According to DFT-PBE, Na$_{2}$MnSnTe$_{4}$ [Cm] ([010], [100] shear strain component = +5.4%) has a net magnetic moment of 0.44 μB/atom. When FePt (P4/mmm) is measured, the band gap is 0 eV (metallic, no gap). According to SCAN, FePt (iron platinum) [Pm-3m] (remark: not the ground state) has a calculated band gap of 0.00 eV.